Simulation summary

Q: What does r2SCAN+U give for orthorhombic LaCr2CmO6 (Pmc21, #26)?
A: The distance to the convex hull is 3 meV atom⁻¹, the density ρ is 8.35 g/cc, the total moment μ_tot is 0.00 μB per formula unit and the spin-orbit-corrected formation energy per atom is -3.121 eV per atom.

Q: What does r2SCAN meta-GGA give for orthorhombic CaPd2In5 (Immm, #71)?
A: The plasma frequency ωp is 4.96 eV, the root-mean-square Fermi velocity is 8.54 ×10⁵ m/s, the ρλ is 17.9 ×10⁻¹⁶ Ω m², the lowest free-carrier plasma energy is 4.52 eV, the maximum plasma frequency is 5.50 eV and the ρ0λ along the best axis is 14.9 ×10⁻¹⁶ Ω m².